{"formula": "Th₅BBi₃", "sg": "P6₃/mcm, hexagonal", "xc": "r²SCAN+rVV10", "heat of formation [eV per atom]": -0.67}